First-principles data

r²SCAN with semicore states run on amorphous indium-gallium oxide (1:5 In:Ga), Ga atom (bonded to 6 O at 1.92 to 2.06 Å), non-defective cell, melt-quench realization 2 (remark: such values missed their lab check; a learned potential made the glass) finished: quadrupole coupling C_Q of ⁷¹Ga = 11.5 MHz
DFT (r2SCAN) run on rutile tin dioxide, Mn_{Sn} defect, lowest-energy structure taken separately for each charge (remark: the supercell may bias an open shell's anisotropy; not checked against measurements) finished: slope of the formation energy with tensile biaxial strain in the (001) plane (charge 0) = 110 meV/%, slope of the formation energy with tensile strain under uniaxial stress along [100] (charge 0) = 22 meV/%
r²SCAN+rVV10 on rescaled PBEsol geometries run on NiSi2, (112) surface, fluorite structure, unreconstructed, terrace ending in a whole Si-Ni-Si layer, vicinal to (111), second lowest-energy edge termination in PBEsol at midway chemical potentials, whose least coordinated atom is Si with 5 neighbours, with 1 more Si atom per period than the crystal and its terraces would have (remark: not checked against measurements) finished: work function = 4.8 eV
r²SCAN+rVV10 run on short-circuited SrRuO₃/BaTiO₃/SrRuO₃ (001) capacitor with a tetragonal P4mm film and SrO-terminated electrodes, 17 cation planes thick, ending in TiO2, cubic perovskite SrRuO3 strained to fit the film, abrupt single-domain model, with Al in place of all the outermost cations at its top interface, polarized toward the top interface, planes counted from the interface that the polarization points away from (remark: not checked against measurements) finished: density of states at the Fermi level in cation plane 1 = 0.027 per eV per cation, density of states at the Fermi level in cation plane 2 = 0.0012 per eV per cation, density of states at the Fermi level in cation plane 3 = 0.00064 per eV per cation, density of states at the Fermi level in cation plane 4 = 2.1e-05 per eV per cation, density of states at the Fermi level in cation plane 5 = 1.9e-05 per eV per cation, density of states at the Fermi level in cation plane 6 = 5.3e-07 per eV per cation